Calculated properties

| formula | symmetry | method | remark | me* [m_e] |
|---|---|---|---|---|
| BiInRb₂Br₅Cl | P1, triclinic | DFT-PBEsol | - | 0.34 |
| La₄Ge₂Br₃Cl | Cm, monoclinic | HSE06+D3(BJ) | doubtful | 0.33 |
| AgNaGe₂H₆ | Pm, monoclinic | DFT-PBEsol | - | 0.48 |
| LaNaSe₂ | R3̄m, rhombohedral | WC | - | 0.57 |
| BaSr2CaO4 | P4/mmm | r²SCAN+D3(BJ)-ATM | - | 0.53 |
| ZrMgSe₂ | P6₃/mmc, hexagonal | DFT-PBEsol | - | 0.57 |
| Ga7AlS8 | P3m1 | rVV10 | - | 0.19 |
| Nb₂Ca₃O₈ | R3̄m, rhombohedral | vdW-DF2 | - | 0.48 |
| Na₄H₂O₂BrCl | Pm, monoclinic | DFT (LDA) | - | 0.36 |
| LiZrRuBi | F-43m | LDA (VWN) | - | 0.26 |
| Ge₂PtS₆ | C2/m, monoclinic | r²SCAN+rVV10 | - | 0.54 |
| HgN₂ | C2/m, monoclinic | DFT-PBEsol | - | 0.15 |
| Cu₂NaK₃As₂ | Pm, monoclinic | DFT-PBEsol | - | 0.31 |
| MgGe₂O₅ | Cmcm, orthorhombic | DFT-PBEsol | - | 0.30 |
| TlY₂CsTe₄ | P6̄m2, hexagonal | SCAN | - | 0.55 |
| Ga₅Sb₃Te₃ | Pmm2, orthorhombic | DFT-r2SCAN | - | 0.16 |
| PdRb₂Cl₃Br | Amm2, orthorhombic | DFT-PBEsol | doubtful | 1.03 |
| Al2Sn3SiO11 | P1 | optB88-vdW | - | 0.41 |
| NbRb₂SeCl₅ | I4mm, tetragonal | DFT-r2SCAN | doubtful | 2.06 |
| NaAgHgSiSeTe3 | P1 | DFT (LDA) | - | 0.10 |
| CdNaPSe₄ | I4̄, tetragonal | DFT-PBEsol | - | 0.36 |
| In₂KCs₂I₅ | C2/m, monoclinic | DFT-PBEsol | - | 0.74 |
| MgPbS₂ | C2/m, monoclinic | HLE16 | doubtful | 0.43 |
| Zn₄BeSeTe₄ | Imm2, orthorhombic | DFT-r2SCAN | - | 0.16 |